Computed values

Crystal	Symmetry	System	Functional	Remark	Result
BaAu2GeSe2S2	C2	-	r²SCAN+rVV10	-	Vzz(Au) -42.6 ×10²¹ V/m²; EFG asymmetry (Au) 0.06
CuSeO4	P-1	at 300 K	r2SCAN	-	κL along a 4.4 W m-1 K-1; lattice thermal conductivity along [010] 5.1 W m-1 K-1; κL,c 2.2 W m-1 K-1
Hf-Co-Zn compound Hf₃Co₂Zn₃	No. 189	-	r2SCAN	-	mean spins by Hirshfeld partitioning (Co) 0.75 μB
a-Al–Hf–O (25 at.% Al, 12.5 at.% Hf and 62.5 at.% O)	-	copper dopant on an aluminum site (Cu(Al))	HSE06	this method missed its lab check; a learned potential made the glass	std. dev. over sites, vertical level vs. VBM, 0 → -1 0.45 eV; std. dev. over sites, vertical level vs. VBM, -1 → 0 0.25 eV; std. dev. over sites, vertical level vs. VBM, -1 → -2 0.58 eV; std. dev. over sites, vertical level vs. VBM, -2 → -1 0.38 eV
C14 Be₂V	No. 194	-	r²SCAN+SOC	-	magneto-crystalline anisotropy energy density K_MCA -0.079 MJ/m³; magnetocrystalline anisotropy (MCA) -0.014 meV per magnetic atom
Ta4Zn3	P6/mmm	-	r2SCAN	-	ε1 at 633 nm 0.33
AgOCN	P21/m	-	r²SCAN+rVV10	-	mean Ag on-site force constant 101 N/m; mean C on-site force constant 974 N/m; mean O on-site force constant 479 N/m; mean N on-site force constant 578 N/m
Nb-Pd-Pt compound NbPdPt	No. 63	-	r2SCAN	-	Vzz(Pt) 8.41 ×10²¹ V/m²; EFG asymmetry (Pt) 0.58
Nb2O2(SO4)3	Pna21	Ta on Nb's site, site 4a at 0.06 0.12 0, in the growth that favours it most	r²SCAN with HSE06 band edges	-	formation energy E_f of the defect with charge +1 for a Fermi level at the top of the valence band -1.47 eV; formation energy E_f of the defect with charge 0 for a Fermi level at the top of the valence band -0.04 eV
La-Rh-Ir-Sn compound La₃RhIr₂Sn₃	No. 189	-	r2SCAN	-	Vzz(Ir) 37.6 ×10²¹ V/m²; EFG asymmetry (Ir) 0.00; modulus of the iridium nuclear quadrupole coupling e²Qq/h 741 MHz; highest-frequency Ir NQR line 371 MHz
V6CrAl	Pm-3	-	r2SCAN	-	magnetic ordering (Curie) temperature 573 K
magnesium aluminum oxide Mg₃Al₁₄O₂₄	No. 8	nickel dopant on a magnesium site (Ni(Mg)), Wyckoff position 2a at (0.17, 0, 0.42), chemical potentials most favourable to the defect	r²SCAN with HSE06 band edges	further charges may be stable	formation energy E_f of the defect with charge 0 for a Fermi level at the top of the valence band 0.48 eV
zirconium arsenide ZrAs₂	No. 62	holes	r²SCAN+SOC	The undoped crystal's own electrons and holes change the coefficient by 10 μV/K or more up to 10²⁰ per cm³ at 300 K, up to 10²¹ at 600 K and up to 10²¹ at 900 K, and the second set's often at heavier doping and lower temperature too. Those values, of which some even have their sign reversed, hang on the overlap, and on giving electrons and holes the same relaxation time. r2SCAN can close a real gap. HSE06 gives these bands no gap	S (600 K, doping 1e+19 cm⁻³) -13 μV/K; S (600 K, doping 1e+20 cm⁻³) -9 μV/K
mercury cadmium oxide HgCd₂O₃	No. 44	-	HSE06+SOC	-	intrinsic a-axis thermopower at 300 K -386 μV/K; intrinsic a-axis thermopower at 600 K -181 μV/K; intrinsic a-axis thermopower at 900 K -122 μV/K; intrinsic b-axis thermopower at 300 K -408 μV/K; intrinsic b-axis thermopower at 600 K -200 μV/K; intrinsic b-axis thermopower at 900 K -142 μV/K
CdCN2	R-3m	Gd on Cd's site, in equilibrium with the phases into which the crystal would decompose	r²SCAN with HSE06 band edges	-	formation energy E_f of the defect with charge +1 for a Fermi level at the top of the valence band -1.32 eV; formation energy E_f of the defect with charge -1 for a Fermi level at the top of the valence band 4.88 eV
Na3Np2TaN6	C2/m	-	r2SCAN	-	E_above_hull 32 meV/atom